DFT results

We ran rev-vdW-DF2 on NbSeS [Pm] and found that its computed energy gap is 0.00 eV. When PbGe7SeTe7 [Cm] ([100] axis strained uniaxially by -1.5%) is calculated with HSE06, the computed energy gap is 0.69 eV. We ran HSE06 on CsKNaAs [P-3m1] (fixed CsKNaP cell) and found that its computed energy gap is 1.02 eV. When AlAsSiS [P3m1] (under biaxial strain of +1% in the (0001) plane, other dimensions fixed) is calculated with rev-vdW-DF2, the strong-absorption onset (α = 10 μm⁻¹) is 2.329 eV, the R at 589 nm is 32.75 %, the optical constant n at 589 nm is 3.654, the extinction coefficient k at 589 nm is 0.267, the optical constant n at 193 nm is 1.513 and the extinction coefficient k at 193 nm is 2.919. When TaCu5 [P-62m] is calculated with r2SCAN, the mean atomic volume is 12.6 Å3/atom. We ran HSE06 on Ba2SrIrO6 [Fm-3m] (remark: doubtful: it includes the strain energy of another functional's geometry) and found that its formation energy from the elements is -2.08 eV atom⁻¹. When Hf5VC6 [C2/m] is calculated with PBEsol+DMFT, the largest long-lived d-shell local moment in the paramagnetic state is 0.185 Bohr magnetons, the largest instantaneous d-electron local moment is 1.735 Bohr magnetons and the quasiparticle mass renormalisation is 1.103. When CrRhPd6 [P4/mmm] (-1% equibiaxial strain in (110)) is calculated with r2SCAN (remark: doubtful), the total magnetic moment per atom is 0.00 μB/atom.